Q: What does PBE give for trigonal Cl1 Li1 Ni1 O6 in No. 149 (+2% equibiaxial strain in (11-20))?
A: The a is 4.745 Å, the lattice constant c is 4.819 Å, the density ρ is 3.533 g/cm^3, the average nearest-neighbor distance is 1.768 Å, the shortest bond length from Li to its first coordination sphere is 2.197 Å and the maximum first-shell Li–neighbour separation r_max is 2.328 Å.

Q: What does PBEsol give for tetragonal Ca2 Nb1 O6 Ti1 in No. 123?
A: The formation energy is -3.06 eV atom⁻¹.

Task: estimate the GFN1-xTB (tight binding) result for cubic Cd1 Ga4 Mg1 O8 in No. 216 (ε_[110] = -1%, uniaxial).
Answer: cell volume per atom 11.5 Å³ per atom

Task: estimate the r2SCAN+D3(BJ) result for Hf2S2SeTe in P3m1 (on the lattice of Mo2S2SeTe).
Answer: calculated band-gap energy 0.00 eV

Task: estimate the MACE-MPA-0 (machine-learned potential) result for monoclinic Mo1 Si6 W2 in No. 12.
Answer: lowest ω_opt(Γ) (< 0 if imaginary) 118.0 cm⁻¹

Task: estimate the rev-vdW-DF2 result for Cd2SSe in P-4m2.
Answer: calculated minimum vertical band gap 0.575 eV

Q: What does SevenNet-l3i5 (machine-learned potential) give for CrS2 in Fd-3m (started as Fd-3m) (remark: doubtful: it includes the strain energy of another functional's geometry)?
A: The energy difference ΔE with respect to the octahedral 1T phase is 2.36 meV per atom.

Task: estimate the MACE-MPA-0 (machine-learned potential) result for monoclinic Al1 In1 O3 in No. 9.
Answer: formation energy -2.36 eV atom⁻¹

Q: What does PBEsol give for triclinic O5 Sb1 Ta1 in No. 1 (P1 chemical order, 67% hetero-pairs)?
A: The average electron effective mass is 0.51 m_e.

Task: estimate the SCAN result for orthorhombic O1 S1 Ta1 in No. 31.
Answer: density of states within about 0.2 eV of the Fermi energy 0.453 states/eV per atom

Task: estimate the PBE result for monoclinic tungstia in No. 14 (ε_[100] = +2%, uniaxial).
Answer: maximum first-shell O–neighbour separation r_max 1.921 Å and avg. transverse strain εT -0.693 %

Task: estimate the PBEsol result for trigonal Al4 As5 Ga2 Sb1 in No. 156.
Answer: calculated band-gap energy 0.00 eV

Task: estimate the rSCAN result for a freestanding sheet of BiCl3 (bismuth(III) chloride) (remark: doubtful: it includes the strain energy of another functional's geometry).
Answer: formation energy -1.12 eV atom⁻¹

Task: estimate the MACE-MPA-0 (machine-learned potential) result for monoclinic Bi1 Cr1 Mo1 Sb3 in No. 6 (ε_[100] = -2.4%, uniaxial).
Answer: E_strained − E_unstrained 3.227 meV per atom and σ_uniaxial (tensile > 0) -1.720 GPa

Task: estimate the RPBE result for a freestanding sheet of Mo1 Re1 S4.
Answer: density of states within about 0.2 eV of the Fermi energy 0.596 states/eV per atom

Q: What does LDA give for Au3In4Sn2 in P-3m1 (+2.25% uniaxial strain along [0001], other dimensions held)?
A: The density of states within about 0.2 eV of the Fermi energy is 0.392 states/eV per atom.

Q: What does HSE06 give for orthorhombic Ge1 O8 Sn1 Ti2 in No. 47?
A: The calculated band-gap energy is 3.05 eV.

Q: What does PBEsol give for In2GeSiO7 in Cm (-2% biaxial strain in the (010) plane)?
A: The calculated band-gap energy is 2.56 eV.

Task: estimate the PBE result for tetragonal Al2 In1 N4 Sc1 in No. 111 (remark: doubtful).
Answer: directional harmonic mean hole mass ⟨1/mh*⟩⁻¹ 1.781 m_e

Task: estimate the r2SCAN result for rhombohedral AgHF2 (silver hydrogen difluoride) in No. 166.
Answer: cell volume per atom 14.0 Å³ per atom

Q: What does WC give for cubic Mn1 Zn3 in No. 221 (remark: not the ground state)?
A: The density of states within about 0.2 eV of the Fermi energy is 0.535 states/eV per atom, the mean Fermi velocity ⟨vF⟩ is 5.102 10⁵ m/s, the spin polarization ratio near the Fermi energy is -20.97 %, the G_VRH is 72.39 GPa, the E_Hill is 183.2 GPa and the elastic constant C11 is 179.7 GPa.

Task: estimate the PBEsol+D3(BJ) result for t-tellurium (+1.5% equibiaxial strain in (11-20)).
Answer: lowest ω_opt(Γ) (< 0 if imaginary) 76.52 cm⁻¹

Q: What does PBEsol give for Ru2Cu in P4/mmm?
A: The formation energy is 1.14 eV atom⁻¹.

Q: What does AM05 give for TaNb2CN2 in Cm?
A: The formation energy is -1.09 eV atom⁻¹.

Task: estimate the MACE-MPA-0+D3(BJ) (machine-learned potential) result for ScInAl2O6 in Cm.
Answer: bulk modulus B0 157 GPa

Task: estimate the PBEsol result for orthorhombic zinc germanium dinitride in No. 33.
Answer: calculated minimum vertical band gap 1.839 eV
In the lab, it shows a band gap of 3.3 eV (orthorhombic).

Q: What does LDA give for TaWNbAsP2 in Cm?
A: The formation energy is -0.75 eV atom⁻¹.

Q: What does PET-OMAD-S (machine-learned potential) give for trigonal Co2 Si6 Zr1 in No. 164 (+2% equibiaxial strain in (11-20))?
A: The E_strained − E_unstrained is 8.906 meV per atom and the average of the two in-plane principal stresses (tension taken as positive) is 4.829 GPa.

Q: What does PBEsol give for a sheet of SnPtSe4?
A: The conduction band minimum below the vacuum level is 4.66 eV.

Q: What does PBE give for orthorhombic C1 N2 Ta2 W1 in No. 38 (ε_[010] = +1.5%, uniaxial)?
A: The cell volume per atom is 11.6 Å³ per atom.

Task: estimate the r2SCAN result for Y5Si3 in P63/mcm (-1.5% uniaxial strain along [0001]).
Answer: cell volume per atom 24.5 Å³ per atom

Task: estimate the non-SCC DFTB (tight binding) result for 19H-SiC in P3m1 (-1.5% biaxial strain in the (0001) plane).
Answer: E_strained − E_unstrained 8.635 meV per atom and average of the two in-plane principal stresses (tension taken as positive) -9.183 GPa